Calculated properties

amorphous indium gallium zinc oxide with an atomic ratio of In:Ga:Zn = 2:1:3, O atom (neighbours Zn at 1.99 Å (which has 4 O), Zn at 2.00 Å (4 O), In at 2.33 Å (6 O), In at 2.42 Å (6 O), In at 2.58 Å (6 O); 2.69 Å from the defect) at an O vacancy holding one H (charge -1; as H on metal; the missing O was bonded to 1 In and 3 Zn; nearest metals Zn at 2.0 Å, Zn at 2.2 Å, In at 2.2 Å, Zn at 2.4 Å and Zn at 3.2 Å)
functional: LAK ΔSCF on r2SCAN geometries
remark: not checked against measurements; a learned potential made the glass; it may ionize in a larger cell; metals trap two of the electrons, and in HSE06 such forms are almost never as stable as charge +1; without the cell's charged background, about 0.2 eV higher per unit of positive charge
O 1s XPS binding energy shift vs. the mean over O atoms in the defect-free film: -0.35 eV

amorphous HfO₂ film on amorphous In₃GaZn₂O₈, O atom (bonded to 2 Hf at 2.08 to 2.10 Å and 1 In at 2.13 Å; 1.9 Å from the defect's centre; 0.9 Å into the amorphous HfO2 from the interface) at an O vacancy (charge +2; 0.7 Å into the amorphous In3GaZn2O8 from the interface) in a stack
functional: HSE06 ΔSCF
remark: atoms' shifts narrowly missed their lab check; one small model of the interface
O 1s chemical shift from the average binding energy in the bulk-like region of the amorphous HfO₂ in the absence of the defect: 1.06 eV

amorphous Ga-Zn oxide (Ga:Zn = 5:1), O atom (neighbours Ga at 1.87 Å (which has 5 O), Ga at 1.95 Å (6 O), Ga at 1.98 Å (5 O), Ga at 2.34 Å (4 O); 3.74 Å from the defect) at an O vacancy (charge 0; the missing O was bonded to 3 Ga; nearest metals Ga at 1.5 Å, Ga at 1.6 Å, Ga at 2.2 Å, Ga at 3.1 Å and Zn at 3.5 Å)
functional: HSE06 ΔSCF on r2SCAN geometries
remark: not checked against measurements; a learned potential made the glass
O 1s XPS binding energy shift vs. the mean over O atoms in the defect-free film: -0.20 eV

amorphous oxide of In and Zn in the atomic ratio 5:1, O atom (neighbours In at 2.09 Å (which has 5 O), In at 2.12 Å (6 O), In at 2.20 Å (5 O), In at 2.39 Å (5 O); 2.7 Å from the defect) at interstitial H (charge -1; as H on metal; nearest metals In at 1.8 Å, In at 2.3 Å, In at 2.4 Å, In at 3.6 Å and In at 3.7 Å)
functional: LAK ΔSCF on r2SCAN geometries
remark: not checked against measurements; a learned potential made the glass; usually not the lowest form at this charge; includes a lasting rearrangement of the glass; without the cell's charged background, about 0.2 eV higher per unit of positive charge
O 1s XPS binding energy shift vs. the mean over O atoms in the defect-free film: 0.38 eV

ordered Hf₀.₅Zr₀.₅O₂ [Pc, no. 7], Ta-vacancy pair (TaHf–VO), polar orthorhombic phase, Hf and Zr in alternate (001) planes, charge -3, on the O site with 2 Zr at 2.04 to 2.16 Å and 1 Hf at 2.13 Å, atom: O with 1 Ta at 2.07 Å, 1 Zr at 2.08 Å and 1 Hf at 2.11 Å, 2.1 Å from the defect
functional: PBEsol ΔSCF on r2SCAN geometries
remark: such values missed their lab check
O 1s BE shift referenced to the same crystallographic site in the pristine host: -0.50 eV
O 1s XPS chemical shift vs. the mean of all oxygen sites in the defect-free crystal: -0.73 eV

amorphous Al2O3 between Pt(111) electrodes, O atom (bonded to 2 Al at 1.74 to 1.75 Å and 1 Pt at 2.07 Å; 1.9 Å into the amorphous Al2O3 from the electrode's outer plane) in a stack
functional: PBEsol ΔSCF on r2SCAN geometries
remark: atoms' shifts narrowly missed their lab check; one small model of the interface; the shift's zero is unsure by a few tenths of an eV
O 1s core-electron binding energy shift (ΔCEBE), zeroed at the mean for amorphous Al₂O₃ lying 3 to 5.5 Å from the metal: -0.88 eV
initial-state part of the O 1s XPS chemical shift, measured from the mean peak position 3–5.5 Å away from the metal in the amorphous Al₂O₃: 0.28 eV
final-state screening component of the O 1s XPS shift relative to the mean line 3–5.5 Å into the amorphous Al₂O₃ from the metal: -1.16 eV

TiN(111)/orthorhombic Hf₀.₅Zr₀.₅O₂/TiN(111) stack with 5.6 additional O atoms per nm², O atom (bonded to 3 Ti at 1.99 to 2.36 Å and 1 Hf at 2.10 Å; 2.2 Å from the defect's centre; 1.2 Å outside the electrode's outer plane that the polarization points towards) at interstitial F (2.4 Å into the orthorhombic Hf0.5Zr0.5O2 from the electrode's outer plane that the polarization points towards) in a stack
functional: PBEsol ΔSCF on r2SCAN geometries
remark: atoms' shifts narrowly missed their lab check; one small model of the interface; the oxide has a head-to-head domain wall; the shift's zero is unsure by a few tenths of an eV
O 1s core-level binding-energy shift relative to the mean line 3 to 5.5 Å from the metal in the defect-free orthorhombic Hf₀.₅Zr₀.₅O₂: -0.51 eV
initial-state part of the O 1s shift (relative to the mean line 3 to 5.5 Å from the metal in the orthorhombic Hf0.5Zr0.5O2 without the defect): -0.03 eV
final-state (screening) part of the O 1s shift (relative to the mean line 3 to 5.5 Å from the metal in the orthorhombic Hf0.5Zr0.5O2 without the defect): -0.48 eV

beta-Si₃N₄ (101̄0) (clean surface), O atom (bonded to 2 H, and to Si of the surface) of intact adsorbed H2O, coverage 0.76 × 10¹⁴ cm⁻²
functional: PBEsol ΔSCF on r2SCAN+rVV10 geometries
remark: not checked against measurements; less sure, as electrons probably drifted into a level that the hole pulls down
O 1s core-level shift with respect to O bound to 2 H atoms in gaseous H₂O: 2.94 eV

amorphous oxide of Ga and Zn in the atomic ratio 2:1, O atom (neighbours Zn at 1.92 Å (which has 4 O), Zn at 2.00 Å (4 O), Ga at 2.04 Å (5 O), Ga at 2.05 Å (5 O); 3.74 Å from the defect) at interstitial H (charge -1; as H on metal; nearest metals Ga at 1.5 Å, Ga at 2.6 Å, Ga at 2.8 Å, Ga at 3.1 Å and Zn at 3.1 Å)
functional: LAK ΔSCF on r2SCAN geometries
remark: not checked against measurements; a learned potential made the glass; usually not the lowest form at this charge; includes a lasting rearrangement of the glass; without the cell's charged background, about 0.2 eV higher per unit of positive charge
O 1s XPS binding energy shift vs. the mean over O atoms in the defect-free film: -0.29 eV

single-layer WSe₂ with an amorphous HfO₂ overlayer, O atom (bonded to 4 Hf at 2.10 to 2.40 Å; 2.5 Å from the defect's centre; 3.1 Å into the amorphous HfO2 from the interface) at an O vacancy (charge 0; 4.2 Å into the amorphous HfO2 from the interface) in a stack
functional: PBEsol ΔSCF on HSE06+D3(BJ) geometries
remark: atoms' shifts narrowly missed their lab check; one small model of the interface
change in the same atom's O 1s binding energy on introducing the defect: 0.06 eV
O 1s initial-state shift referenced to the same atom without the defect: 0.15 eV
contribution of final-state screening to the oxygen 1s XPS shift compared with the same atom without the defect: -0.09 eV

bare (1̄11) surface of monoclinic HfO₂, O atom (bonded to C and Si) of intact adsorbed Si(OEt)4, coverage 0.76 × 10¹⁴ cm⁻²
functional: PBEsol ΔSCF on r2SCAN+rVV10 geometries
remark: not checked against measurements
O 1s BE shift from O bonded to C and Si in TEOS vapor: -0.21 eV

hydroxylated anatase TiO2(001), with 4.7 terminal OH per nm², O atom (bonded to Mo) of intact adsorbed MoOCl4, coverage 0.78 per nm²
functional: r2SCAN ΔSCF on r2SCAN+rVV10 geometries
remark: not checked against measurements; the real surface's full reconstruction is left out; less sure, as electrons probably drifted into a level that the hole pulls down
O 1s binding energy shift relative to O bonded to Mo in gas-phase MoOCl₄: -1.62 eV
final-state contribution to the O 1s core-level shift relative to O bonded to Mo in gas-phase MoOCl₄: -1.26 eV

amorphous indium gallium zinc oxide with an atomic ratio of In:Ga:Zn = 1:4:1, O atom (of a hydroxyl; neighbours Ga at 1.89 Å (which has 4 O), In at 2.35 Å (6 O), Zn at 2.38 Å (5 O); H at 0.970 Å; 0.97 Å from the defect) at interstitial H (charge +1; as a hydroxyl; nearest metals Ga at 2.4 Å, In at 2.7 Å, Ga at 3.0 Å, Zn at 3.1 Å and Ga at 3.4 Å)
functional: r2SCAN ΔSCF
remark: a learned potential made the glass; without the cell's charged background, about 0.2 eV higher per unit of positive charge
O 1s XPS binding energy shift vs. the mean over O atoms in the defect-free film: 1.36 eV

amorphous indium gallium zinc oxide with an atomic ratio of In:Ga:Zn = 2:1:2, O atom (neighbours Ga at 1.84 Å (which has 4 O), Zn at 2.02 Å (5 O), Zn at 2.04 Å (4 O); 2.44 Å from the defect) at interstitial H (charge -1; as H on metal; nearest metals Zn at 1.7 Å, Ga at 2.0 Å, Zn at 2.0 Å, Ga at 3.1 Å and Zn at 3.2 Å)
functional: HSE06 ΔSCF on r2SCAN geometries
remark: not checked against measurements; a learned potential made the glass; usually not the lowest form at this charge; without the cell's charged background, about 0.2 eV higher per unit of positive charge
O 1s XPS binding energy shift vs. the mean over O atoms in the defect-free film: -0.69 eV

amorphous ZrO₂ film on amorphous Al₂O₃, O atom (bonded to 2 Al at 1.80 to 1.83 Å and 1 Zr at 2.17 Å; 4.7 Å from the defect's centre; 0.1 Å into the amorphous ZrO2 from the interface) at an O vacancy (charge +2; 0.9 Å into the amorphous Al2O3 from the interface) in a stack
functional: HSE06 ΔSCF
remark: atoms' shifts narrowly missed their lab check; one small model of the interface; includes a wider rearrangement of the stack; atoms move off their sites
change in the same atom's O 1s binding energy on introducing the defect: 1.18 eV

amorphous oxide of In and Ga in the atomic ratio 3:1, O atom (of a hydroxyl; neighbours In at 2.16 Å (which has 6 O), In at 2.24 Å (4 O); H at 0.973 Å; 0.97 Å from the defect) at interstitial H (charge -1; as a hydroxyl; nearest metals In at 2.5 Å, Ga at 2.7 Å, In at 2.8 Å, In at 2.8 Å and In at 3.1 Å)
functional: LAK ΔSCF on r2SCAN geometries
remark: a learned potential made the glass; metals trap two of the electrons, and in HSE06 such forms are almost never as stable as charge +1; without the cell's charged background, about 0.2 eV higher per unit of positive charge
O 1s XPS binding energy shift vs. the mean over O atoms in the defect-free film: 0.84 eV